First-principles data

We ran DFT (r2SCAN) on fluorcaphite (SrCa4P3O12F) (at 300 K) and found that its κ_L along a in a single 100 nm grain is 1.3 W m⁻¹ K⁻¹, its grain-interior phonon thermal conductivity parallel to b at 100 nm grain size is 1.3 W m⁻¹ K⁻¹ and its κ_L ∥ c (within one 100 nm grain) is 1.5 W m⁻¹ K⁻¹.